First-principles data

Compound & Functional & Remark & Result \\
\hline
hexagonal Hf(0001)/hexagonal YCu$_{5}$(0001) & r2SCAN+rVV10 & - & work of separation per unit area 3.64 J m⁻²; closest atomic contact across the interface 2.52 Å; ΔΦ (Hf relative to YCu$_{5}$) -0.134 eV \\
P63/mmc Be(10-10) on Pnma Mg2SiO4(100) & r2SCAN+rVV10 & this method failed a lab check: work of separation & work of separation per unit area 1.02 J m⁻² \\
Im-3m Mo(110) on Fm-3m Pd(110) & r2SCAN+rVV10 & - & work of separation per unit area 4.80 J m⁻²; closest atomic contact across the interface 2.53 Å; ΔΦ (Mo relative to Pd) -0.230 eV \\
cubic SrO(100)/rhombohedral ZnTiO$_{3}$(10$\bar{1}$4), fit 2 & r2SCAN+rVV10 & - & work of separation per unit area 0.792 J m⁻²; closest atomic contact across the interface 1.83 Å; interface dipole -1.66 eV \\